Calculated properties

r2SCAN run on amorphous Ga-Zn oxide (Ga:Zn = 1:2), Zn atom (bonded to 4 O at 1.89 to 2.06 Å), defect-free, quenched sample 3 (remark: such values missed their lab check; a learned potential made the glass) finished: QCC C_Q for Zn-67 = -22.6 MHz, EFG asymmetry parameter η = 0.37
r2SCAN run on amorphous gallium-zinc oxide (2:1 Ga:Zn), Ga atom (bonded to 4 O; 1.85 Å from the defect) at an O vacancy (charge +2; the missing O was bonded to 2 Ga and 1 Zn; nearest metals Ga at 1.9 Å, Ga at 2.0 Å, Zn at 2.0 Å, Zn at 3.2 Å and Ga at 3.3 Å) (remark: not checked against measurements; a learned potential made the glass; includes a lasting rearrangement of the glass; without the cell's charged background, about 0.2 eV higher per unit of positive charge; with the core hole its sign may differ) finished: Ga 1s BE shift (initial state only) vs. mean Ga BE of the defect-free film = -0.17 eV, initial-state Ga 1s core-level shift (CLS) from the same atom's binding energy in the pristine structure = -0.08 eV
HISS run on hydrogen interstitial defect in amorphous In-Ga-Zn oxide of metal composition In:Ga:Zn = 4:1:1, mean over samples, Fermi level at the conduction band minimum, against ½H2 (remark: a learned potential made the glass; the activation energy is too high, to judge by measurements) finished: E_f + E_m (lowest formation energy, long-range migration barrier), q = +1 = 0.32 eV
r2SCAN run on amorphous indium-gallium oxide (2:1 In:Ga), Ga atom (bonded to 4 O; 3.10 Å from the defect) at interstitial H (charge -1; as H on metal; nearest metals In at 1.9 Å, In at 2.3 Å, Ga at 3.0 Å, Ga at 3.1 Å and In at 3.2 Å) (remark: not checked against measurements; a learned potential made the glass; usually not the lowest form at this charge; without the cell's charged background, about 0.2 eV higher per unit of positive charge; with the core hole its sign may differ) finished: Ga 1s BE shift (initial state only) vs. mean Ga BE of the defect-free film = 0.06 eV, initial-state Ga 1s core-level shift (CLS) from the same atom's binding energy in the pristine structure = -0.20 eV
RPBE//rev-vdW-DF2 run on adsorbed H2 on Rh(211) with preadsorbed O at 7.5 atoms/nm², A = 1.07 nm² (remark: the same calculation in rev-vdW-DF2 missed its lab check on clean surfaces) finished: adsorption energy ΔE_ads (exothermic negative) = -0.07 eV
LDA run on Pb-alloyed CaTiO3 perovskite with 4 Pb on the Ca sublattice per 8 formula units, 1 SQS cell, unstressed, sp. gr. P42mc, a_pc ≤ b_pc ≤ c_pc (remark: not checked against measurements; functionals give different forms of the perovskite cell; one mode may be slightly unstable) finished: unit cell parameter a = 3.804 Å, unit cell parameter b = 3.804 Å, cell length c = 3.984 Å, formula unit volume V_fu = 57.64 Å3
G0W0@ωB97X-D3(BJ)//ωB97X-D3(BJ) run on gaseous FCO, name: fluoroformyl radical (remark: not checked against measurements) finished: IE of occupied level 1, numbered from the top with degenerate levels merged = 11.3 eV, IE of occupied level 2, numbered from the top with degenerate levels merged = 14.6 eV, IE of occupied level 3, numbered from the top with degenerate levels merged = 15.4 eV, IE of occupied level 4, numbered from the top with degenerate levels merged = 18.0 eV, IE of occupied level 5, numbered from the top with degenerate levels merged = 18.3 eV, IE of occupied level 6, numbered from the top with degenerate levels merged = 18.6 eV
RPBE//r2SCAN+rVV10 run on Ge(100)-(2×1), with one H on each dimer atom, after replacing 0.8 H per nm² by F, 1.28 nm² cell (remark: r2SCAN+rVV10 missed its lab check on level shifts) finished: vacuum level shift relative to the unmodified surface, referenced to the electrostatic potential deep in the slab = 0.28 eV
BEEF-vdW on rev-vdW-DF2 geometries run on bare β-Mo2N-type tetragonal W2N(001), ordered monolayer of the amine C4H11N (R-NH2 → RNH2*, R = butyl), packing density 5.46 molecules/nm², 1 per supercell (remark: not checked against measurements) finished: substrate workfunction (WF) before SAM deposition = 4.18 eV
HSE06 on r2SCAN geometries run on extra iron atom in fluorosilicate glass (SiOF) with F content of 7%, total charge +3, E_F halfway between the band edges, sample mean over cells with the metal at each cell's lowest-energy site (remark: not checked against measurements; the glass is a bond-switching model) finished: solution energy referenced to the isolated Fe atom = 3.82 eV
LAK on r2SCAN geometries run on amorphous In-Ga oxide (In:Ga = 3:1), In atom (neighbours O at 2.14, 2.14, 2.16, 2.21, 2.22 and 2.25 Å; nearest metal In at 2.99 Å; 2.77 Å from the defect) at an O vacancy with one H 3.9 Å away (charge 0; as H on metal; the missing O was bonded to 1 In and 2 Ga; the metals nearest to the vacant site are Ga at 1.4 Å, In at 2.2 Å, In at 2.5 Å, In at 2.6 Å and In at 3.6 Å) (remark: a learned potential made the glass; this form is never the stable one in HSE06) finished: s contribution to the local spin moment in the PAW sphere = 0.002 electrons, α minus β p-electron population in the atom's PAW sphere = 0.002 electrons, d-projected spin population within the atomic PAW sphere = 0.001 electrons
LDA on rescaled PBEsol geometries run on Cu (Fm-3m), solute element Co at the (111)-oriented free surface, unreconstructed vicinal (557), step type: A (close-packed, square microfacet), terrace width: 12.4 Å, coverage: 1 Co/7.6 Å of step (remark: the same calculation in r2SCAN+rVV10 missed its lab check) finished: step binding energy (most stable step site vs. most stable terrace site, positive if the step is favored) = 0.07 eV, change in step line energy upon Co segregation from the terrace to the step edge = -10 meV/Å, log10 enrichment factor of the preferred step site over the preferred terrace site from dilute-limit Boltzmann statistics at 25 °C = 1.2, log10 enrichment factor of the preferred step site over the preferred terrace site from dilute-limit Boltzmann statistics at 200 °C = 0.8, log10 enrichment factor of the preferred step site over the preferred terrace site from dilute-limit Boltzmann statistics at 400 °C = 0.5
r2SCAN + harmonic transition-state theory run on regular Si-O bond near the interface of HfO2/nitrided SiO2 on Si(001), 1.4 Å into the amorphous SiO2 from interface 2, the first interface of SiO2 with HfO2, total charge 0, reaction: among the atoms of Si-O + a free H atom, a step that breaks Hf-O and Hf-O and forms Hf-O, Hf-O, Hf-O and O-H (remark: one path at one site in one model; a more direct path may be much lower; the path may cross electronic states; may include a change elsewhere in the stack; only H's modes are counted; no tunnelling; not checked against measurements) finished: ratio of forward rate constants for H and D, k_f(H)/k_f(D), at 125 °C = 0.4, ratio of forward rate constants for H and D, k_f(H)/k_f(D), at 400 °C = 0.8
r2SCAN run on Pb2ZrTiO6 (R3m), Au-on-Pb substitution, 3a site, CN = 9 (O), d_avg = 2.77 Å (remark: this charge state isn't settled) finished: d_NN(Au–O) at q = +3 = 2.00 Å, Au displacement from the ideal lattice site, charge state +3 = 1.61 Å, d_NN(Au–O) at q = +1 = 2.00 Å, Au displacement from the ideal lattice site, charge state +1 = 1.43 Å, d_NN(Au–O) at q = -1 = 2.06 Å, Au displacement from the ideal lattice site, charge state -1 = 1.21 Å
r2SCAN on HSE06 geometries run on α-Al2O3 (R-3c), Ir-on-Al substitution, charge -3, spin 1/2, about C1 symmetry, nucleus: O with 3 Al at 1.78 to 1.88 Å, 2.55 Å from the atom with the most spin (remark: this charge is never the stable one) finished: ¹⁷O quadrupolar coupling constant C_Q = 2.71 MHz, atomic spin population (Voronoi partitioning) = 0.025 electrons
RPBE//r2SCAN+rVV10 run on F-terminated m-HfO2(-111) (18.3 F nm⁻²), reaction Hf* + 4 F* + 4 CH3SH(g) → Hf vacancy + Hf(SCH3)4(g) + 4 HF(g) at a top Hf atom (originally bonded to 6 F; already out on the surface, 6.3 Å from its lattice site), 1.31 nm² cell of a rebuilt version of the surface (remark: r2SCAN+rVV10 missed its lab check on which materials etch; the surface has many rebuilt forms, and lower ones may exist; the surface is metastable, as it has a lower form) finished: overall energy of reaction per atom etched = 4.88 eV
r2SCAN-D4/SMD//B3LYP-D4 with 12 explicit outer waters run on [Co(C6H5N3)(H2O)5]²⁺ + C6H5N3 ⇌ [Co(C6H5N3)2(H2O)4]²⁺ + H2O in water, ligand, in any protonation state: benzotriazole (remark: the same calculation in ωB97M-V/SMD missed its lab check; the method's mean absolute error on like measurements is 2.9 log units) finished: log10 of the complex formation constant at 25 °C = 3.2
RPBE on r2SCAN geometries run on added Bi atom in a-W64B20N16, initial guess: largest voids, structure relaxed, mean across sites (remark: not checked against measurements; a learned potential made the glass) finished: dissolution energy relative to bulk Bi = 2.95 eV
r2SCAN run on Nb4N3 (I4/mmm), Ni migration by the interstitial mechanism (remark: not checked against measurements; a lower path may be missing) finished: E_m in the (001) plane = 3.54 eV, upper bound on the 3D migration barrier = 4.25 eV, solution energy at the highest saddle point, relative to bulk Ni = 5.60 eV
r2SCAN run on macedonite (PbTiO3), Be-on-Pb substitution finished: Q_Bader(Be), q = 0 = 1.76 e
r2SCAN+rVV10 run on unsupported (111) nanosheet comprising 6 cationic layers of orthorhombic Pca21-HfO2, polar axis c, with 1 × (OH⁻ added on the positive face and H⁺ added on the negative face), doped with 1 Ti for Hf per 45 Å² cell, dopants in the outermost cation layer at the polarization's negative face (remark: not checked against measurements) finished: average bond-vector distortion on doping, cation layer 1 counted from the P⁺ face = 0.00 Å, average bond-vector distortion on doping, cation layer 2 counted from the P⁺ face = 0.00 Å, average bond-vector distortion on doping, cation layer 3 counted from the P⁺ face = 0.00 Å, average bond-vector distortion on doping, cation layer 4 counted from the P⁺ face = 0.01 Å, average bond-vector distortion on doping, cation layer 5 counted from the P⁺ face = 0.02 Å, average bond-vector distortion on doping, cation layer 6 counted from the P⁺ face = 0.10 Å
r2SCAN+rVV10 run on In adatom on Al(111) finished: d_min(adatom–Al) at the saddle point of the lowest-energy hopping path = 2.82 Å, z_TS − z_top(clean) for the lowest-barrier hop = 2.27 Å, magnitude of the Hirshfeld atomic spin population N↑ − N↓ of the adatom at the easiest hop's saddle point = 0.00 μB
HSE06 on r2SCAN geometries run on amorphous In-Ga-Zn oxide (In:Ga:Zn = 1:4:1), O atom (bonded to 2 In and 1 Ga; to 2 In and 2 Ga without the defect; 2.33 Å from the defect) at an O vacancy (charge +2; the missing O was bonded to 1 In, 2 Ga and 1 Zn; nearest metals Ga at 1.9 Å, Zn at 2.2 Å, In at 2.3 Å, Ga at 2.4 Å and Ga at 3.5 Å) (remark: such values missed their lab check; a learned potential made the glass; includes a lasting rearrangement of the glass) finished: C_Q (e²qQ/h) of ¹⁷O = 3.29 MHz
PBEsol run on OH-terminated α-cristobalite SiO2(101) with 4.9 single Si-OH groups per nm², band of the Hf-O stretch of O bonded to C and Hf (the lower in wavenumber of 2 such; one mode per cell) at the reacting site after the step O-H* + Hf(OEt)4 → O-Hf(OEt)3* + EtOH, simulation cell of 1.6 nm² (remark: the product may have lower forms) finished: ⟨d⟩ of the stretching bonds = 1.956 Å